DFT results

[GGA-PBEsol] orthorhombic SrPbZr2O6 (Pmm2) (remark: doubtful): mean electron mass = 1.28 m_e
[GGA-PBEsol] tetragonal Ni2SeO (P4/mmm), under an applied pressure of 2.5 GPa (remark: doubtful): largest spin moment on one atom = 0.000 μB
[SevenNet-l3i5 (machine-learned potential)] LuNbO4 (Cmmm): lowest optical phonon at the zone centre (negative if imaginary) = -180.8 cm⁻¹
[HSE06@PBE] trigonal GaAlAs2 (P3m1), in the GaAlP2 lattice: calculated band gap = 1.71 eV